Computed values

| compound | symmetry | theory | result |
|---|---|---|---|
| V<sub>2</sub>Ni<sub>9</sub>Sn | P4/mmm | r²SCAN | magnetic moment at the V site 0.60 μ_B |
| rhombohedral Cs1 F6 K2 U1 | R3 | r²SCAN+U | magnetic moment at the U site 2.45 μ_B |
| Rb<sub>2</sub>CuCoCl<sub>6</sub> | C2/m | r²SCAN+U | magnetic moment at the Cu site -0.51 μ_B; magnetic moment at the Co site 2.58 μ_B |
| Ba<sub>2</sub>AuGa | R3m | r²SCAN+rVV10 | magnetic moment at the Ga site 0.05 μ_B |
| SrAgNpTe<sub>3</sub> | P2<sub>1</sub>/m | r²SCAN+rVV10 | magnetic moment at the Np site 3.83 μ_B |
| GdIr<sub>2</sub>B<sub>2</sub> | Fddd | r²SCAN | magnetic moment at the Gd site 7.10 μ_B |
| TiFe22B6 | Fm-3m | r²SCAN | magnetic moment at the Ti site -0.88 μ_B; magnetic moment at the B site -0.22 μ_B |
| Rb<sub>4</sub>MnPu<sub>3</sub>S<sub>8</sub> | R-3m | r²SCAN+rVV10 | magnetic moment at the Mn site -4.46 μ_B; magnetic moment at the Pu site 4.49 μ_B |
| VFe<sub>14</sub>Ga | Cmmm | r²SCAN | magnetic moment at the V site -1.78 μ_B; magnetic moment at the Ga site -0.09 μ_B |
| Cs2KNpF6 | R-3m | r²SCAN | magnetic moment at the Np site 3.41 μ_B |
| Li<sub>2</sub>NpF<sub>8</sub> | I4/mmm | r²SCAN | magnetic moment at the Np site 0.94 μ_B |
| MgIrCu | Imma | r²SCAN | magnetic moment at the Ir site 0.32 μ_B |